{"compound": "Al₂Se₃O₁₂", "space_group": "R3̄", "system": "600 K", "method": "DFT-r2SCAN", "upper cut-off frequency enclosing 50% of the integrated spectral thermal conductivity κ(ω) [cm⁻¹]": 54, "upper cut-off frequency enclosing 90% of the integrated spectral thermal conductivity κ(ω) [cm⁻¹]": 315}